Q: What does HISS give for Ni$_{4}$Zn (R$\bar{3}$m, #166) (remark: doubtful: the cells may be in different spin or electronic states, so their differences needn't come from the stated change)?
A: The density of states within about 0.2 eV of the Fermi level is 0.240 states/eV per atom, the spin polarisation near the Fermi level is -15.80 % and the largest spin moment on one atom is 1.136 μB.

Q: What does r2SCAN+D3(BJ) give for the (101) surface of Mg5Y (P4/mmm) (16.7 Å film) (remark: doubtful)?
A: The density of states within about 0.2 eV of the Fermi level is 0.658 states/eV per atom.

Task: estimate the DFT-PBEsol result for the (0001) surface of NiCu2Sn4 (R-3m) (8.8 Å film).
Answer: density of states within about 0.2 eV of the Fermi level 0.658 states/eV per atom

Q: What does r2SCAN+SOC give for the (100) face of YGa$_{4}$ (Imma, #74) (8.8 Å thick film) (remark: doubtful)?
A: The density of states within about 0.2 eV of the Fermi level is 0.375 states/eV per atom.